r²SCAN+rVV10 predicts that RbLi2InBr6 (space group R-3) has a nearest neighbours (In–Br) of 2.69 Å, a nearest neighbours (Li–Br) of 2.69 Å and a nearest neighbours (Rb–Br) of 3.41 Å.

r²SCAN+rVV10 gives Rb2Zn2Te2S (space group C2/m, monoclinic) a nearest neighbours (Zn–S) of 2.27 Å, a nearest neighbours (Zn–Te) of 2.70 Å and a nearest neighbours (Rb–S) of 3.22 Å.

r2SCAN predicts that Sc3Ga2Al (space group P4/mmm) has a nearest neighbours (Sc–Ga) of 2.88 Å and a nearest neighbours (Sc–Al) of 2.92 Å.

r2SCAN gives Ag3IF2 (space group C2/m) a nearest neighbours (Ag–F) of 2.31 Å and a nearest neighbours (Ag–I) of 2.78 Å.

r2SCAN gives the Fe-Pd-Pt compound Fe2PdPt8 (space group C2/m, monoclinic) a nearest neighbours (Fe–Pt) of 2.64 Å and a nearest neighbours (Pd–Pt) of 2.75 Å.

r2SCAN predicts that Mg2PaOsO8 (space group Cmmm) has a nearest neighbours (Os–O) of 1.81 Å, a nearest neighbours (Pa–O) of 2.01 Å and a nearest neighbours (Mg–O) of 2.04 Å.

r2SCAN predicts that InSnF6 (space group Fm-3m) has a nearest neighbours (Sn–F) of 2.09 Å and a nearest neighbours (In–F) of 2.11 Å.

r2SCAN predicts that the La-Zn-Al compound LaZn2Al2 (space group I4/mmm, tetragonal) has a nearest neighbours (Zn–Zn) of 2.49 Å, a nearest neighbours (Zn–Al) of 2.60 Å and a nearest neighbours (La–Zn) of 3.25 Å.

r2SCAN predicts that the Ta-Co-Rh compound TaCo2Rh (space group P4/mmm, tetragonal) has a nearest neighbours (Co–Co) of 2.62 Å and a nearest neighbours (Ta–Rh) of 2.62 Å.

r²SCAN+U predicts that KCrSnO4 (space group Pm) has a nearest neighbours (Cr–O) of 2.01 Å, a nearest neighbours (Sn–O) of 2.05 Å and a nearest neighbours (K–O) of 2.73 Å.

r2SCAN predicts that the lutetium zinc sulfide Lu2ZnS4 (space group Pnma, orthorhombic) has a nearest neighbours (Zn–S) of 2.27 Å and a nearest neighbours (Lu–S) of 2.65 Å.

r2SCAN predicts that the La-Y-Au compound LaYAu2 (space group P4/mmm, tetragonal) has a nearest neighbours (Y–Au) of 3.06 Å and a nearest neighbours (La–Au) of 3.31 Å.